Calculated properties

## reaction RuCp2* → Ru(Cp)* + (Cp)* on Ru(0001) precovered with 7.5 CO per nm², cell cross-section 1.59 nm^2
RPBE//rev-vdW-DF2 results
remark: DFT didn't follow the whole path; the clean surface's value is doubtful
change in transition-state energy from the clean surface, with both energies relative to the gas: 0.62 eV

## reaction Ir(EtCp)(CO)2* + O* → Ir(cyclo[C(CHCH3)CHCHCHCH])(CO)2* + OH* on Ir(111) precovered with 7.4 O per nm², cell cross-section 1.61 nm^2
optB88-vdW//rev-vdW-DF2 results
remark: the same calculation in rev-vdW-DF2 missed its lab check on clean surfaces' barriers; the clean surface's cell may differ in width
change in transition-state energy from the clean surface, with both energies relative to the gas: 2.33 eV

## dissociation of Rh(CH2CHCH2)(CO)2* into Rh(CH2CHCH2)(CO)* and CO* on the Rh(211) surface precovered with CO at 7.5 nm⁻², cell cross-section 1.07 nm^2
r²SCAN+rVV10//rev-vdW-DF2 results
remark: the same calculation in rev-vdW-DF2 missed its lab check on clean surfaces' barriers; the slab's lower magnetic state isn't used; it binds differently on the clean surface
change in transition-state energy from the clean surface, with both energies relative to the gas: 1.94 eV

## the reaction HCOOH* → HCOO* + H* on Mo(110) precovered with 1.1 PhMe per nm², 1.75 nm² cell
RPBE//rev-vdW-DF2 results
remark: the clean surface's cell may differ in width
change in transition-state energy from the clean surface, with both energies relative to the gas: 0.07 eV